Simulation summary

When Cs2NbCrAs4 in Fddd (no spin) is calculated with r2SCAN, the density is 4.16 g/cm³, the cohesive energy is 3.13 eV/atom and the states at Fermi level is 1.12 per eV per atom.
We ran r2SCAN+rVV10 on Ba1 Bi4 Cd2 Mg3 in #164 and found that its density is 6.89 g/cm³ and its cohesive energy is 2.48 eV/atom.
When Ge3 Ni1 in #164 is calculated with r2SCAN, the density is 6.31 g/cm³, the energy above competing phases is 63 meV/atom, the cohesive energy is 4.14 eV/atom and the states at Fermi level is 0.20 per eV per atom.
When ordered Cs₀.₂₅Rb₀.₇₅Au in #166 is calculated with r2SCAN, the density is 5.61 g/cm³, the energy above competing phases is 71 meV/atom and the cohesive energy is 2.33 eV/atom.